Calculated properties

Task: estimate the GGA-PBE result for a (10-10)-oriented thallium bismuth telluride surface [R-3m] (5.3 Å film).
Answer: specific surface energy 0.23 J/m²

Task: estimate the PET-OMat-S (machine-learned potential) result for the (11-20) surface of Cd2MgSeTe2 [P3m1] (9.1 Å film).
Answer: specific surface energy 0.23 J/m²